Calculated properties

Calculations on C3H5CuN4S [P21/c] with r2SCAN+rVV10 yield a hole density of states mass of 5.1 m_e, an effective density of valence states at 300 K of 2.9e+20 per cm³ and a distance to the next valence band of 0.00 eV.
Calculations on BiSI [P21/m] with r2SCAN+rVV10 yield a hole density of states mass of 2.6 m_e, an effective density of valence states at 300 K of 1.1e+20 per cm³ and a distance to the next valence band of 0.12 eV.
Calculations on PaSbSe4 [C2/m] with r2SCAN+rVV10 yield a hole density of states mass of 0.68 m_e, an effective density of valence states at 300 K of 1.4e+19 per cm³ and a distance to the next valence band of 0.88 eV.
With r2SCAN+rVV10, we obtain for HfSnS4 [P2/m, no. 10] a hole density of states mass of 3.1 m_e, an effective density of valence states at 300 K of 1.4e+20 per cm³ and a distance to the next valence band of 0.14 eV.
Calculations on SnGe2Te2Se [Cmc21, no. 36] with r2SCAN+rVV10 yield a hole density of states mass of 1.5 m_e, an effective density of valence states at 300 K of 4.4e+19 per cm³ and a distance to the next valence band of 0.15 eV.
Calculations on KH3Se2O6 [Pbcn] with r2SCAN+rVV10 yield a hole density of states mass of 8.4 m_e, an effective density of valence states at 300 K of 6.1e+20 per cm³ and a distance to the next valence band of 0.00 eV.
Calculations on TlOBr [Pmmn, no. 59] with r2SCAN+rVV10 yield a hole density of states mass of 4.9 m_e, an effective density of valence states at 300 K of 2.7e+20 per cm³ and a distance to the next valence band of 0.00 eV.
With r2SCAN+rVV10, we obtain for CsC3N3Se3 [C2/c, no. 15] a hole density of states mass of 6.9 m_e, an effective density of valence states at 300 K of 4.5e+20 per cm³ and a distance to the next valence band of 0.00 eV.
With r2SCAN+rVV10, we obtain for Ba(OH)2·H2O [Pmc21] a hole density of states mass of 6.1 m_e, an effective density of valence states at 300 K of 3.8e+20 per cm³ and a distance to the next valence band of 0.02 eV.
With r2SCAN+rVV10, we obtain for AuInTe2 [Pccm] a hole density of states mass of 0.57 m_e, an effective density of valence states at 300 K of 1.1e+19 per cm³ and a distance to the next valence band of 0.05 eV.
With r2SCAN+rVV10, we obtain for C15H10CsNO4 [P21, no. 4] a hole density of states mass of 3.9 m_e, an effective density of valence states at 300 K of 1.9e+20 per cm³ and a distance to the next valence band of 0.01 eV.
With r2SCAN+rVV10, we obtain for In2Te3 [Cm] a hole density of states mass of 1.9 m_e, an effective density of valence states at 300 K of 6.7e+19 per cm³ and a distance to the next valence band of 0.13 eV.
With r2SCAN+rVV10, we obtain for C2H2CuN3 [P-1, no. 2] a hole density of states mass of 5.5 m_e, an effective density of valence states at 300 K of 3.3e+20 per cm³ and a distance to the next valence band of 0.03 eV.
With r2SCAN+rVV10, we obtain for Zn4(P2Se6)3 [C2/m, no. 12] a hole density of states mass of 2.1 m_e, an effective density of valence states at 300 K of 7.6e+19 per cm³ and a distance to the next valence band of 0.11 eV.
Calculations on V2O2IBr [Pmm2] with r2SCAN+U+rVV10 yield a hole density of states mass of 1.9 m_e, an effective density of valence states at 300 K of 6.7e+19 per cm³ and a distance to the next valence band of its spin of 0.51 eV.
Calculations on Sn2O3 [C2/m, no. 12] with r2SCAN+rVV10 yield a hole density of states mass of 3.6 m_e, an effective density of valence states at 300 K of 1.7e+20 per cm³ and a distance to the next valence band of 0.76 eV.